Within r2SCAN, Mo$_{3}$WS$_{8}$ (space group P-6m2, No. 187) is found to have a binding energy E$_{b}$ of the Frohlich hole polaron of 0.5 meV and a binding energy E$_{b}$ of the Frohlich electron polaron of 0.4 meV. Within r2SCAN, Cd$_{4}$Te$_{3}$Se (space group Pmm2, No. 25) is found to have a binding energy E$_{b}$ of the Frohlich hole polaron of 15 meV and a binding energy E$_{b}$ of the Frohlich electron polaron of 7 meV.